With DFT (r2SCAN), we obtain for YTaN2 in P63/mmc, no. 194 an absorption of a small sphere in water (400 to 700 nm) of 11 μm²/μm³ and an absorption of a small sphere in water (700 to 1350 nm) of 1.8 μm²/μm³. Calculations on Gd2Cu2O2TeS in P4mm, no. 99 with DFT (r2SCAN) yield a magnetic moment of 0.00 μB per atom. Calculations on Ta2Co3Zn2 in R-3m, no. 166 with DFT (r2SCAN) yield a Neel temperature of 226 K, a mean field temperature of 281 K, a Curie Weiss temperature of 115 K, a magnon bandwidth of 185 meV and a fastest magnon speed of 42 km/s. Calculations on TaCoIrCu in F-43m, no. 216 with DFT (r2SCAN) yield a log moment slope with log volume of 2.34 and a hydrostatic bulk modulus of 232 GPa.